First-principles data

Compound	Symmetry	Method	Result
cubic BaTh3P4	Pm-3m	PBEsol	crystal density 7.65 g/cm^3; DOS at E_F 0.38 per eV per atom
trigonal Hg2AuNbF6	P-31m	r2SCAN+rVV10	crystal density 8.71 g/cm^3; decomposition energy ΔE_d (compound minus competing phases) 27 meV per atom; E_coh 4.00 eV per atom; DOS at E_F 0.07 per eV per atom
monoclinic MoReTe2	Pm	r2SCAN+rVV10	crystal density 8.33 g/cm^3; decomposition energy ΔE_d (compound minus competing phases) 70 meV per atom; E_coh 4.91 eV per atom; DOS at E_F 0.29 per eV per atom
hexagonal LaAg3Al2	P6/mmm	r2SCAN	crystal density 7.07 g/cm^3; decomposition energy ΔE_d (compound minus competing phases) 85 meV per atom; E_coh 3.56 eV per atom; DOS at E_F 0.51 per eV per atom
triclinic Ga4P4Se3S13	P1	r2SCAN+rVV10	crystal density 3.07 g/cm^3; decomposition energy ΔE_d (compound minus competing phases) 12 meV per atom; E_coh 3.58 eV per atom
trigonal LaMgSiAs	P-3m1	PBEsol	crystal density 4.90 g/cm^3; DOS at E_F 0.24 per eV per atom
orthorhombic TiRhP	Pnma	r2SCAN	crystal density 7.36 g/cm^3; decomposition energy ΔE_d (compound minus competing phases) -180 meV per atom; E_coh 5.75 eV per atom; DOS at E_F 0.14 per eV per atom
A15 Mo3Pt	-	r2SCAN	crystal density 12.95 g/cm^3; decomposition energy ΔE_d (compound minus competing phases) 70 meV per atom; E_coh 5.75 eV per atom; DOS at E_F 0.94 per eV per atom